Computed values

## monoclinic TlInPuCl6 (#7)
r²SCAN+U results
average Bader charge of Tl: 0.81 e
average Bader charge of In: 0.86 e
average Bader charge of Pu: 2.28 e
average Bader charge of Cl: -0.66 e

## C14H14N12O6Zn (P-1)
r²SCAN+rVV10 results
second-order elastic constant C24: 3.1 GPa
second-order elastic constant C25: 3.4 GPa
second-order elastic constant C26: 0.2 GPa
second-order elastic constant C34: 15.6 GPa
second-order elastic constant C35: 9.3 GPa
second-order elastic constant C36: 1.5 GPa

## triclinic Pb(AsF6)F (#2)
r²SCAN+rVV10 results
elastic shear modulus: 20.1 GPa
Young's modulus: 51.8 GPa
Poisson's ratio: 0.29
mass density: 6.04 g cm⁻³
bulk modulus B: 40.0 GPa
universal elastic anisotropy (A_U): 1.0

## orthorhombic YMg2Zn (#63)
r²SCAN results
unscreened plasma energy of the conduction electrons: 3.75 eV
smallest principal Drude plasma energy ħω_p: 2.94 eV
lowest plasmon frequency: 11.87 eV
plasmonic quality factor −ε_1/ε_2 at 633 nm: 0.78
solar absorptance α_s (opaque): 29 %
visible light transmittance of a 10 nm film: 26 %

## orthorhombic IrAgB (#43)
r²SCAN results
DOS(E_F) (with SOC): 0.16 per eV per atom

## monoclinic C10H2Ag4O8 (#14)
r²SCAN+rVV10 results
number of electrons in occupied 4d states per Ag atom: 9.9
occupied Ag 4d band centre relative to the VBM: -2.11 eV
number of electrons in occupied 1s states per H atom: 0.7
occupied H 1s band centre relative to the VBM: -6.39 eV
number of electrons in occupied 2p states per C atom: 2.3
occupied C 2p band centre relative to the VBM: -5.68 eV

## hexagonal ScRh6SiAs3 (#187)
r²SCAN results
average Bader volume of Sc: 11.4 Å³
average Bader volume of Rh: 15.9 Å³
average Bader volume of Si: 9.6 Å³
average Bader volume of As: 15.7 Å³

## orthorhombic Ca2YAgAu2In3 (#38)
r²SCAN results
volume-normalised absorption cross-section of a small spherical particle in water over 400–700 nm: 20 μm²/μm³
volume-normalised absorption cross-section of a small spherical particle in water over 700–1350 nm: 4.0 μm²/μm³

## monoclinic YCu2O4 (#15)
r²SCAN results
Cu–O nearest-neighbor distance: 1.84 angstrom
Y–O nearest-neighbor distance: 2.36 angstrom

## tetragonal MnHf3N4 (#139)
HSE results
theoretical bandgap: 0.00 eV

## Hf2AlN MAX phase (#194)
r²SCAN results
DOS at E_F: 0.32 per eV per atom

## monoclinic Mg2Cu2Ga3 (#12)
r²SCAN results
reflectance at a wavelength of 450 nm: 66 %
reflectance at a wavelength of 550 nm: 68 %
reflectance at a wavelength of 633 nm: 70 %
reflectance at a wavelength of 650 nm: 69 %